With DD-PBE0 on HSE06 geometries, we obtain for an Ag atom occupying a Hf lattice site in HfZrO4 (#7) (polar orthorhombic phase, Hf and Zr in alternate (001) planes, charge 0, spin 1/2, about C1 symmetry, nucleus: Hf with 8 O at 2.04 to 2.69 Å, 2.69 Å from the atom with the most spin) (remark: hardly checked against measurements for such a metal; the isotropic part lacks core polarization) an A_iso(¹⁷⁷Hf) of -8.44 MHz and a ¹⁷⁷Hf dipolar HFC A_dip (A∥ = A_iso + 2A_dip) of -0.40 MHz.

Calculations on a pair made of an In atom occupying a Hf lattice site and a N atom occupying an O lattice site in monoclinic HfO2 (charge +3, spin 1/2, on the O site with 3 Hf at a mean 2.08 Å, about C1 symmetry, nucleus: Hf with 7 O at 2.03 to 2.31 Å, 3.1 Å from the atom with the most spin) with r²SCAN on HSE06 geometries (remark: the isotropic part lacks core polarization) yield an A_iso(¹⁷⁷Hf) of 23.1 MHz and a ¹⁷⁷Hf dipolar HFC A_dip (A∥ = A_iso + 2A_dip) of 1.98 MHz.

Calculations on a Mn atom occupying a Hf lattice site in zircon-type HfSiO4 (charge +2, spin 5/2, about Cs symmetry, nucleus: Hf with 8 O at 2.07 to 2.34 Å, 3.37 Å from the atom with the most spin) with HSE06 (remark: hardly checked against measurements for such a metal; the isotropic part lacks core polarization) yield an A_iso(¹⁷⁷Hf) of 2.00 MHz and a ¹⁷⁷Hf dipolar HFC A_dip (A∥ = A_iso + 2A_dip) of 0.22 MHz.